crystal; case; theory; near-Fermi-level density of states (DOS, window half-width ≈ 0.2 eV) [states/eV per atom]; spin polarization ratio near the Fermi energy [%]; largest local spin magnetic moment μ_spin [μB]
FeCrO4; sheet, -3% uniaxial strain in its plane, at right angles to a shortest lattice vector; PBE+U; 0.142; 100; 3.408